GGA-PBE predicts that cubic inverse perovskite Ca3GeO has a density of 3.26 g/cm³, a cohesive energy of 4.08 eV/atom and a states at Fermi level of 0.00 per eV per atom.
r2SCAN+U predicts that Ag1 Co1 F3 (#15) has a volume of 12.5 Å³/atom.
r2SCAN+rVV10 gives Ba3 N2 (#167) a bulk modulus of 45 GPa.
r²SCAN predicts that Li1 S2 Sb1 (#166) has a magnetic moment of 0.00 μB/atom.